Formula & System & Theory & Remark & p-projected spin magnetization within the atom's PAW sphere [electrons] \\
\hline
monoclinic HfO2 & N at an interstitial site neighboring a Nb atom occupying a Hf lattice site (N_i–Nb_Hf), charge +1, spin 1/2, about C1 symmetry, nucleus: O with 2 Hf at 2.06 Å and 1 Nb at 2.10 Å, 2.6 Å from the atom with the most spin & HSE06 hybrid DFT & this charge is never the stable one & 0.021 \\
bixbyite Y2O3 & Zn atom occupying an Y lattice site (Zn_Y), charge +1, spin 1, on the Y site with 6 O at a mean 2.28 Å, about C2 symmetry, nucleus: O with 3 Y at 2.26 to 2.36 Å, with the most spin, mean of 2 alike & HSE06 hybrid DFT & a lower, rearranged state exists & 0.661 \\